DFT results

InAlBP₃(110) slab (Pmn2₁), 10.5 Å thick film by GGA-PBEsol => CBM depth below vacuum 4.41 eV
Hf2TaSe6, neutral Hf vacancy in a sheet, 27-atom cell by LDA (remark: doubtful) => near-Fermi-level density of states (DOS, window half-width ≈ 0.4 eV) 0.321 states/eV per atom
β′-Mg₉Si₅, lead incorporated on the silicon sublattice (site 3 of 3), substituted fraction x = 1/10 by HSE => near-Fermi-level density of states (DOS, window half-width ≈ 0.4 eV) 0.066 states/eV per atom
ZnGePAs (I212121) by HSE => mean atomic volume 21.3 Å^3/atom
Bi2Sb4Se4Te5 (P1), neutral Te vacancy (site 2 of 5), 30-atom cell, from the pure elements by r2SCAN+D3(BJ)-ATM (remark: doubtful: it includes the strain energy of another functional's geometry) => formation energy E_f 1.71 eV
silver indium selenide(112̄0) slab (P3m1), 4.3 Å thick film by r²SCAN => γ_surf 0.20 J/m2
ScLuS₃ (Pnma) by r²SCAN => crystal density 4.902 g/cm^3, mean nearest-neighbour (NN) spacing 2.588 Å, lattice parameter along the a axis 6.835 Å, unit cell dimension b 9.924 Å, c 6.314 Å, average distance from Sc to its 6 nearest neighbors 2.685 Å
Ag8Al (I4/mmm) by r²SCAN => near-Fermi-level density of states (DOS, window half-width ≈ 0.4 eV) 0.268 states/eV per atom
Zr₄CN₃ (P1̄), neutral antisite carbon on the nitrogen sublattice (site 3 of 3), relative to the pure elements, supercell of 32 atoms by HSE (remark: doubtful: it includes the strain energy of another functional's geometry) => formation energy E_f 1.29 eV
Hg₂ZnSeTe₂ (Cm) by PET-OMat-S+D3(BJ) (machine-learned potential) => formation energy per atom -0.22 eV per atom
Pd2Au (C2/c), (001) surface, 9.2 Å film by EAM (force field) => γ_surf 1.30 J/m2
CsCl-type cobalt monosilicide, tin incorporated on the cobalt sublattice, substituted fraction x = 1/16 by r²SCAN (remark: doubtful: the cells may differ in a second way, such as a distortion that only some of them made, so their differences needn't come from the stated change) => near-Fermi-level density of states (DOS, window half-width ≈ 0.4 eV) 0.369 states/eV per atom, spin polarization around the Fermi energy 1.58 %, cell spin magnetic moment 1.456 Bohr magnetons, largest on-site spin moment 0.775 Bohr magnetons
MgV2HfO6 (R3), Sb substituting for Hf, 1 in 4 by r²SCAN => lattice parameter along the a axis 5.163 Å, c 13.94 Å, avg. dopant–NN distance (6 neighbors) 2.014 Å, relative change in volume per atom 0.293 %
CdHg₃SeTe₃ (Amm2), neutral selenium vacancy, 32-atom simulation cell by r²SCAN => calculated largest energy gap near the Fermi level 0.379 eV, calculated energy of the lowest unoccupied state relative to the highest occupied state 0.379 eV
M′-samarium tantalate by PBEsol+U => largest on-site spin moment 4.865 Bohr magnetons
TiVAl2 (P4/mmm), (110) surface, 5.8 Å film by GGA-PBEsol => work function 4.25 eV